First-principles data

## Sr/GaP(110) Schottky junction
r2SCAN with HSE06 band edges results
remark: this method failed a lab check: a barrier's change between two contacts on one III–V crystal; this method failed a lab check: a barrier's change between two nitrides or other such compounds on Si or Ge
Schottky barrier height for electrons: 1.07 eV
Schottky barrier height for holes: 1.16 eV

## Pmc21 AlGaN2(100) [wurtzite (11-20)] on R-3c Cr2O3(01-12)
r2SCAN+rVV10 results
work of separation: 3.60 J m-2
minimum distance across the interface d_min: 1.83 angstrom
interface dipole potential: 0.0882 eV